At the r2SCAN level, tetragonal Sc-Pt-In compound ScPt₂In (space group P4/mmm, tetragonal) shows a resistivity–mean free path product along the worst axis of 88.5 ×10⁻¹⁶ Ω m².